OH-terminated α-cristobalite SiO2(101) (4.9 single silanols/nm²), etch step (*O)3SiF + HF(g) + NH3(g) → (*O)2SiF2 + *OH + NH3(g) (HF breaking the Si-O back bond, with NH3 as the proton's relay), 1.63 nm² surface cell by HSE06-D3(BJ)//r2SCAN+rVV10 (remark: not checked against measurements; a better way to the gas may need less) → desorption energy of the product molecule 0.62 eV
unpassivated β-Ga2O3 (010) surface, etch step *OH + *OH → *O + H2O(g) (H2O forming from OH and a neighbouring OH; once the site has reacted with 2 HF), 1.37 nm² surface cell by rev-vdW-DF2//r2SCAN+rVV10 (remark: not checked against measurements; a better way to the gas may need less; the product is barely a minimum; the surface is metastable, as it has a lower form) → desorption energy E_des of the volatile product 0.99 eV